First-principles data

(100) face of bare copper, ordered monolayer of the phosphonic acid C18H39O3P (R-PO(OH)2 → RPO3* + H2, R = octadecyl), 4.51 molecules/nm², 2 per cell
functional: BEEF-vdW on rev-vdW-DF2 geometries
remark: not checked against measurements
reaction energy per molecule relative to the uncoated surface and gas-phase molecules (negative = favorable): -1.71 eV
Φ_bare: 4.73 eV

pristine (1̄11) facet of monoclinic-phase HfO₂, ordered monolayer of the sulfonic acid C10H5F17O3S (R-SO3H → RSO3* + H*, R = 1H,1H,2H,2H-perfluorodecyl, H* on a surface anion), 3.44 molecules/nm², 3 per cell
functional: optB88-vdW on rev-vdW-DF2 geometries
remark: not checked against measurements
reaction energy per molecule relative to the uncoated surface and gas-phase molecules (negative = favorable): -4.07 eV

(110) face of bare tungsten, ordered monolayer of the carboxylic acid C13H10O2 (R-COOH → RCOO* + ½ H2, R = biphenyl-4-yl), 3.54 molecules/nm², 1 per cell
functional: BEEF-vdW on rev-vdW-DF2 geometries
remark: not checked against measurements; a carboxylate has bent over, and binds through its carbon too
reaction energy per molecule relative to the uncoated surface and gas-phase molecules (negative = favorable): -2.04 eV

(0001)-oriented α-Al₂O₃ with a hydroxylated surface (15.3 bridging OH sites/nm²), ordered monolayer of the aminosilane C6H17NSi (O-H* + R-SiMe2(NMe2) → O-SiMe2R* + HNMe2, R = ethyl), 3.41 molecules/nm², 2 per cell
functional: rev-vdW-DF2
remark: not checked against measurements
reaction energy per molecule relative to the uncoated surface and gas-phase molecules (negative = favorable): 0.23 eV
reaction energy per unit area relative to the uncoated surface and gas-phase molecules (negative = favorable): 0.8 eV/nm²

pristine (001) facet of monoclinic-phase WO₃, ordered monolayer of the phosphonic acid C6H7O3P (R-PO(OH)2 → RPO3H* + H*, R = phenyl, H* on a surface anion), 1.84 molecules/nm², 1 per cell
functional: rev-vdW-DF2
remark: not checked against measurements; protons moved, so the layer isn't quite the equation's product
reaction energy per molecule relative to the uncoated surface and gas-phase molecules (negative = favorable): -2.21 eV
reaction energy per unit area relative to the uncoated surface and gas-phase molecules (negative = favorable): -4.1 eV/nm²

(110) face of bare molybdenum, ordered monolayer of the thiol C18H38S (R-SH → RS* + ½ H2, R = octadecyl), 4.77 molecules/nm², 1 per cell
functional: r2SCAN+rVV10 on rev-vdW-DF2 geometries
remark: not checked against measurements
reaction energy per molecule relative to the uncoated surface and gas-phase molecules (negative = favorable): -4.10 eV
Φ_bare: 4.76 eV

bare rutile TiO2(110), ordered monolayer of the phosphonic acid C12H27O3P (R-PO(OH)2 → RPO3H* + H*, R = dodecyl, H* on a surface anion), 2.61 molecules/nm², 1 per cell
functional: rev-vdW-DF2
remark: not checked against measurements; sensitive to the slab's thickness
reaction energy per molecule relative to the uncoated surface and gas-phase molecules (negative = favorable): -3.48 eV
reaction energy per unit area relative to the uncoated surface and gas-phase molecules (negative = favorable): -9.1 eV/nm²

bare Ru(0001), ordered monolayer of the carboxylic acid C7H6O2 (R-COOH → RCOO* + ½ H2, R = phenyl), 3.97 molecules per nm², 2 per cell
functional: r2SCAN+rVV10 on rev-vdW-DF2 geometries
remark: not checked against measurements
reaction energy per molecule relative to the uncoated surface and gas-phase molecules (negative = favorable): -1.94 eV
Φ_bare: 5.17 eV

(101) surface of α-cristobalite SiO₂ with a single-silanol density of 4.9 nm⁻², ordered monolayer of the silanetriol C6H7F9O3Si (O-H* + R-Si(OH)3 → O-Si(OH)2R* + H2O, R = 1H,1H,2H,2H-perfluorohexyl), 2.45 molecules/nm², 1 per cell
functional: rev-vdW-DF2
remark: not checked against measurements; the silanes aren't cross-linked
reaction energy per molecule relative to the uncoated surface and gas-phase molecules (negative = favorable): -1.17 eV
reaction energy per unit area relative to the uncoated surface and gas-phase molecules (negative = favorable): -2.9 eV/nm²